DFT results

formula	symmetry	theory	result
Cd<sub>3</sub>In<sub>2</sub>Cl<sub>8</sub> (cadmium indium chloride)	C2/m, No. 12	r²SCAN+rVV10	mean Cd Bader volume 15.9 Å³; mean In Bader volume 32.4 Å³; mean Cl Bader volume 31.1 Å³
Ag5Sn2	C2/c	r²SCAN	mean Ag Bader volume 18.4 Å³; mean Sn Bader volume 21.7 Å³
margarite-2M1 (CaAl<sub>4</sub>Si<sub>2</sub>O<sub>10</sub>(OH)<sub>2</sub>)	-	r²SCAN	mean Ca Bader volume 12.4 Å³; mean Al Bader volume 3.3 Å³; mean H Bader volume 2.3 Å³; mean Si Bader volume 2.8 Å³; mean O Bader volume 14.9 Å³
SrYPt2P2	P-3m1	r²SCAN	mean Sr Bader volume 18.1 Å³; mean Y Bader volume 14.3 Å³; mean Pt Bader volume 24.6 Å³; mean P Bader volume 20.6 Å³
C16H12N3O4Re	P-1	r²SCAN+rVV10	mean N Bader volume 11.6 Å³; mean H Bader volume 6.4 Å³; mean Re Bader volume 13.6 Å³; mean C Bader volume 10.0 Å³; mean O Bader volume 19.7 Å³
Mn<sub>3</sub>CrSe<sub>6</sub> (manganese chromium selenide)	R-3, No. 148	r²SCAN	mean Mn Bader volume 11.1 Å³; mean Cr Bader volume 11.0 Å³; mean Se Bader volume 27.7 Å³
Ba-Sr-Mg compound Ba<sub>5</sub>Sr<sub>4</sub>Mg<sub>2</sub>	Pbam, No. 55	r²SCAN	mean Ba Bader volume 47.9 Å³; mean Sr Bader volume 59.8 Å³; mean Mg Bader volume 63.7 Å³
C<sub>16</sub>H<sub>20</sub>NiO<sub>10</sub>	P-1, No. 2	r²SCAN+rVV10	mean Ni Bader volume 8.8 Å³; mean H Bader volume 4.4 Å³; mean C Bader volume 9.2 Å³; mean O Bader volume 15.0 Å³
Li<sub>3</sub>PdGa<sub>3</sub>O<sub>8</sub> (lithium palladium gallium oxide)	R-3m, No. 166	r²SCAN	mean Li Bader volume 3.1 Å³; mean Pd Bader volume 10.4 Å³; mean Ga Bader volume 7.0 Å³; mean O Bader volume 12.9 Å³
MnRuPdGa	F-43m	r²SCAN	mean Mn Bader volume 10.3 Å³; mean Ru Bader volume 17.2 Å³; mean Pd Bader volume 16.5 Å³; mean Ga Bader volume 11.8 Å³
In<sub>7</sub>AlP<sub>8</sub> (indium aluminum phosphide)	F-43m, No. 216	r²SCAN+rVV10	mean In Bader volume 21.2 Å³; mean Al Bader volume 7.0 Å³; mean P Bader volume 30.2 Å³
TaSe	R-3m	r²SCAN+rVV10	mean Ta Bader volume 17.0 Å³; mean Se Bader volume 25.0 Å³